Simulation summary

(101) surface of α-cristobalite SiO₂ with a single-silanol density of 4.9 nm⁻², C atom (bonded to 3 H and Al; C-Al 1.94 Å) of intact adsorbed AlMe2Cl, adsorbate coverage of 0.61 per nm² by r²SCAN ΔSCF on r²SCAN+rVV10 geometries (remark: its lab check passed, but had no case like this) → C 1s BE (vs. E_vac of the adsorbate-free surface, one-point calibration to experiment) 288.76 eV
normal Hf-O bond near the interface of a-HfO₂ on a-InGa₃Zn₂O₈, 1.6 Å into the amorphous HfO2 from interface 2, total charge 0, reaction: Hf-O + H2 → Hf-H + H-O by r²SCAN (remark: one path at one site in one model; not checked against measurements) → initial-state energy on the reaction path, measured from the bare neutral site and isolated H₂ 0.65 eV, relative energy of the transition state (zero: separated neutral site and H₂ gas molecule) 1.54 eV, final-state energy, EFS, with the bare neutral site and H₂ in the gas phase as the energy zero 1.23 eV
LiLaGe2 in Pnma, r2SCAN structure, axes b < a < c by GGA-PBEsol → ballistic conductance per unit area across the (111) plane 0.236 ×10¹⁵ S/m²
isolated slab with 3 metal-atom layers built from bulk antipolar Pbca Hf₀.₅Zr₀.₅O₂ in the (211) orientation, indices in the a, b, c = 10.0, 5.2, 5.1 Å setting, Hf/Zr alternating plane by plane, adsorbate-free by one-shot HSE06 on r²SCAN+rVV10 orbitals and geometries (remark: not checked against measurements) → surface energy σ (mean of both faces) 1.20 J m⁻², E_rel (reference: bulk monoclinic P21/c) 616.6 meV per cation, energy of the parent bulk crystal relative to the bulk monoclinic (P21/c) phase 54.8 meV per cation
CH₃C(C)C(CH₂)CH₃(a) → CH₃C(C)C(CH)CH₃(a) + H(a) on the Ru(0001) facet by RPBE//rev-vdW-DF2 → reaction barrier measured from the adsorbed reactant 0.21 eV
clean molybdenum (110) surface, full inhibitor layer of bis(dimethylamino)dimethylsilane (bound by SiMe2(NMe2)2 → SiC6H17N2* + ½ H2), 1.54 nm² slab cell, inhibitor loading 2.0 molecules/nm² by r²SCAN+rVV10 (remark: the full layer is bonded otherwise than a lone molecule) → surface work function 2.40 eV
H interstitial in amorphous InGaZnO₄ (cooling rate 270 K/ps), structure 3, 168 atoms per cell by HSE06 (relaxed in HSE06) + transition-state theory with r²SCAN prefactors (remark: a learned potential made the glass; the activation energy is too high, to judge by measurements) → log₁₀ Dq (cm² s⁻¹), q = +1, at 100 °C -22.5, log₁₀ Dq (cm² s⁻¹), q = +1, at 200 °C -17.9, log₁₀ Dq (cm² s⁻¹), q = +1, at 300 °C -15.0, log₁₀ Dq (cm² s⁻¹), q = +1, at 400 °C -12.9
a-Si₃N₄ with 4.3 NH₂ sites and 4.3 NH sites per nm² of surface, Hf atom (in Cl3Hf; bonded to 3 Cl, and to 3 N of the surface) of the adsorbed product of the step N-H* + HfCl4 → N-HfCl3* + HCl, adsorbate coverage of 0.86 per nm² by r²SCAN ΔSCF on r²SCAN+rVV10 geometries (remark: not checked against measurements; one small patch, and a learned potential made the glass; the surface is metastable, as it has a lower form; the product may have lower forms; less sure for a transition metal in a compound) → Hf 4f7/2 CLS in the initial-state approximation, relative to Hf bonded to 4 Cl in an isolated HfCl₄ molecule -2.18 eV
polar orthorhombic (space group No. 29) ZrO₂ co-substituted with Gd (6.25% of cation sites) and Ga (6.25% of cation sites) plus compensating O-site vacancies (3.12% of O sites), σ = 0, single SQS configuration, Zr₂₈Gd₂Ga₂O₆₂ by r²SCAN (remark: not checked against measurements) → mean optical dielectric constant 4.86
SiO₂-on-silicon system with (111) substrate orientation, Si atom (bonded to 4 Si at 2.36 to 2.43 Å; 2.6 Å from the defect's centre; 1.5 Å into the Si from the interface) at interstitial H (charge -1; 0.5 Å into the amorphous SiO2 from the interface) in a stack by HSE (remark: one small model of the interface) → Si IAO charge (ground state) -0.17 e
wurtzite AlN with Er on 4.17% of the cation sites, stress-free, one quasi-random Al46Er2N48 cell, uniform polarization reversal through the layered hexagonal structure by HSE06 on r²SCAN+rVV10 geometries (remark: not checked against measurements) → barrier height for polarization switching 221.2 meV per formula unit
gas-phase dissociation BEtCl → BCl + C2H5 by r²SCAN-D4//ωB97X-D3(BJ) (remark: not checked against measurements) → BDE at 0 K 2.81 eV
θ-CuAl₂, substitutional niobium on the copper site by r²SCAN (remark: not checked against measurements) → algebraically smallest eigenvalue of Pij, the elastic dipole tensor (positive if the crystal expands) 10.0 eV, intermediate eigenvalue of the elastic dipole tensor (positive for lattice expansion) 10.0 eV, maximum eigenvalue of the elastic dipole tensor Pij (positive = expansive) 11.7 eV
hydroxylated monoclinic ZrO2(-111), with 4.5 bridging OH per nm², carrying the product of Mo(CO)6 → Mo(CO)5* + CO, reaction Mo(CO)5* + H2 → Mo(CO)5(H2) (which leaves the surface), 1.33 nm² cell by HSE06-D3(BJ)//r²SCAN+rVV10 (remark: not checked against measurements) → energy barrier with respect to the adsorbed state 1.05 eV, energy of the transition state with respect to the separated reactants 0.83 eV, final-state energy with products adsorbed, relative to reactants at infinite separation 0.50 eV, reaction energy from the separated reactants to the separated products 1.32 eV, desorption energy of the gaseous by-product 0.81 eV
Au in Fm-3m, free-standing 1.52 nm diameter [110] nanowire, 30 atoms per repeat, 300 K, current along the wire, by projection on atomic spheres by r²SCAN → fraction of the ballistic conductance carried by undercoordinated atoms 56.0 %
pristine (100) surface of TiN, reaction MoO2Cl2 → MoO2Cl* + Cl* at a full inhibitor layer of ethanethiol (bound by EtSH → C2H5S* + ½ H2; 5.0 per nm²), less one molecule per cell,, 1.78 nm² surface unit cell by rev-vdW-DF2//r²SCAN+rVV10 (remark: not checked against measurements; its electronic state is in doubt; other bonds change too; the inhibitors move aside, over an unknown barrier) → final-state energy with products adsorbed, relative to reactants at infinite separation -2.53 eV